We ran r²SCAN on MgIO<sub>4</sub>(IO<sub>3</sub>) (No. 1) and found that its net magnetic moment μ is 0.00 Bohr magnetons per atom. When Mg<sub>2</sub>NiCu<sub>3</sub> (No. 166) is calculated with r²SCAN, the net magnetic moment μ is 0.00 Bohr magnetons per atom. We ran HSE on K3Cu3Sb2 (R-3m) and found that its calculated minimum direct band gap is 1.82 eV. We ran r²SCAN+D4 on H<sub>3</sub>PO<sub>2</sub> (No. 4) and found that its calculated energy gap is 5.98 eV. When Li<sub>5</sub>Hg<sub>2</sub>As<sub>3</sub>Se<sub>12</sub> (No. 82) is calculated with GGA-PBEsol, the net magnetic moment μ is 0.00 Bohr magnetons per atom. We ran r²SCAN+rVV10 on Ba(OH)2·H2O (Cmc21) and found that its heat of formation is -1.63 eV/atom. Experiment gives Ba(OH)2(H2O) (phase not stated) a formation enthalpy of -299 kcal/mol (298 K). When WMoF<sub>6</sub> (No. 13) is calculated with r²SCAN+U, the average volume per atom is 14.2 A^3/atom. We ran r²SCAN+rVV10 on Pd<sub>3</sub>Se<sub>5</sub>Cl (No. 2) and found that its heat of formation is -0.38 eV/atom. We ran r²SCAN on KBaRuO<sub>4</sub> (No. 107) and found that its net magnetic moment μ is 0.00 Bohr magnetons per atom. When YV<sub>6</sub>Sn<sub>6</sub> (No. 191) is calculated with r²SCAN+rVV10, the heat of formation is -0.30 eV/atom. We ran GGA-PBE on AgSeS<sub>8</sub> (No. 5) and found that its heat of formation is 0.02 eV/atom. When TeO2 (Ia-3) is calculated with r²SCAN, the D<sub>calc</sub> is 5.52 g/cc, the formation energy with respect to competing phases is 66 meV per atom and the atomisation energy per atom is 3.64 eV/atom. In the lab, TeO2 (P41212) shows a cohesive energy of 3.57 eV per atom (heats of formation). In the lab, TeO2 (phase not stated) shows a density of 5.91 g/cm³ (one of two forms listed, form not named). We ran r²SCAN+D4 on SbPCl<sub>10</sub> (No. 85) and found that its net magnetic moment μ is 0.00 Bohr magnetons per atom. We ran GGA-PBE on Sc<sub>2</sub>SbS (No. 166) and found that its average volume per atom is 21.3 A^3/atom. We ran r²SCAN on KLa<sub>2</sub>TaO<sub>6</sub> (No. 14) and found that its net magnetic moment μ is 0.00 Bohr magnetons per atom. When CrCoB (Pnma) (no spin) is calculated with r²SCAN, the D<sub>calc</sub> is 7.65 g/cc, the atomisation energy per atom is 4.98 eV/atom and the DOS at E<sub>F</sub> is 0.424 per eV per atom.